PBEsol predicts that ordered Cd₀.₂Hg₀.₈Se in I-4m2 has a calculated energy gap of 0.00 eV.